We ran PW6B95-D3(BJ)//ωB97X-D3(BJ) on the gas-phase ligand-exchange reaction RhCl(CO)2 + AlI3 → RhI(CO)2 + AlClI2 (remark: not checked against measurements) and found that its enthalpy of reaction at 298 K is -39.6 kJ/mol.
When the vapor-phase abstraction reaction of VOCl3 with hydrogen atoms producing VOCl2 and HCl is calculated with ωB97M-V//ωB97X-D3(BJ) (remark: this method missed its lab check on transition metals' reaction enthalpies), the enthalpy of reaction at 298 K is -143.2 kJ/mol, the Gibbs free energy of reaction at 100 °C and 1 bar is -164.3 kJ/mol, the Gibbs free energy of reaction at 200 °C and 1 bar is -169.3 kJ/mol, the Gibbs free energy of reaction at 300 °C and 1 bar is -173.9 kJ/mol and the Gibbs free energy of reaction at 400 °C and 1 bar is -178.3 kJ/mol.
When the gas-phase ligand exchange ZnCl2 + Al(CH3)3 → Zn(CH3)Cl + Al(CH3)2Cl is calculated with PW6B95-D3(BJ)//ωB97X-D3(BJ) (remark: not checked against measurements), the enthalpy of reaction at 298 K is -49.9 kJ/mol.
When the gas-phase reaction NbEt5 → NbHEt4 + C2H4 is calculated with PBE0-D3(BJ) (remark: not checked against measurements), the reaction enthalpy at 298 K is 111.0 kJ/mol and the ΔS_rxn at 298 K and 1 bar is 171 J/(mol K).
We ran r²SCAN-D4//ωB97X-D3(BJ) on the gas-phase ligand-exchange reaction TiCl4 + AlH3 → TiHCl3 + AlH2Cl (remark: not checked against measurements) and found that its enthalpy of reaction at 298 K is 19.5 kJ/mol.
We ran ωB97M-V//PBE0-D3(BJ) on the gas-phase reaction Ti(NMe2)3(NEt2) → Ti(NHEt)(NMe2)3 + C2H4 (remark: not checked against measurements) and found that its reaction enthalpy at 298 K is 78.5 kJ/mol, its free energy change ΔG for the reaction at 298 K, 1 bar is 28 kJ/mol, its free energy change ΔG for the reaction at 500 K, 1 bar is -7 kJ/mol and its free energy change ΔG for the reaction at 700 K, 1 bar is -41 kJ/mol.
We ran PW6B95-D3(BJ)//ωB97X-D3(BJ) on the oxidative addition reaction IrCl(CO)2 + SiH2Cl2 → Ir(SiH2Cl)Cl2(CO)2 in the gas phase (remark: the same calculation in ωB97M-V missed its lab check on transition metals' reaction enthalpies) and found that its enthalpy of reaction at 298 K is -74.6 kJ/mol.
We ran PBE0-D3(BJ) on the gas-phase reaction Ge(iPr-amd)2 + H2O → Ge(OH)(iPr-amd) + HiPr-amd (iPr-amd: N,N'-diisopropylacetamidinato) (remark: not checked against measurements) and found that its reaction enthalpy at 298 K is -17.1 kJ/mol and its ΔS_rxn at 298 K and 1 bar is 82 J/(mol K).
When the gas-phase ligand-exchange reaction Al(C2H5)3 + BH3 → AlH(C2H5)2 + BH2CH2CH3 is calculated with PBE0-D3(BJ)//ωB97X-D3(BJ) (remark: not checked against measurements), the enthalpy of reaction at 298 K is -23.8 kJ/mol.
We ran PW6B95-D3(BJ)//ωB97X-D3(BJ) on the gas-phase ligand exchange Ti(N(CH3)2)4 + AlH(CH3)2 → TiH(N(CH3)2)3 + Al(N(CH3)2)(CH3)2 (remark: not checked against measurements) and found that its enthalpy of reaction at 298 K is -1.6 kJ/mol.
When the gas-phase ligand-exchange reaction NiCl2 + AlH3 → NiHCl + AlH2Cl is calculated with CCSD(T)//ωB97X-D3(BJ) (remark: not checked against measurements; a large T1 diagnostic), the enthalpy of reaction at 298 K is -15.8 kJ/mol.
We ran r²SCAN+rVV10//PBE0-D3(BJ) on the gas-phase reaction CH2CHCCH → CHCHCCH + H (remark: not checked against measurements) and found that its reaction enthalpy at 298 K is 451.2 kJ/mol.